Simulation summary

crystal	space group	system	theory	remark	phonon thermal conductivity k$_{ph}$ at room temperature for a Casimir length of 20 nm [W m-1 K-1]	phonon thermal conductivity k$_{ph}$ at room temperature for a Casimir length of 100 nm [W m-1 K-1]	phonon thermal conductivity k$_{ph}$ at room temperature for a Casimir length of 1000 nm [W m-1 K-1]
3C-silicon carbide	F-43m	Pt at the Si position, charge +1, 1 unpaired electron, no free-carrier scattering, 1e20 defects/cm³	r2SCAN + T-matrix and Boltzmann transport	this method missed its lab check on dopants that give free carriers; the defect's scattering is probably a little low; leaves out scattering by the defect's spin or reorientation; rough, as its electronic state depends on the k-points; sensitive to a small gap between the defect's levels	27.1	52.1	69.2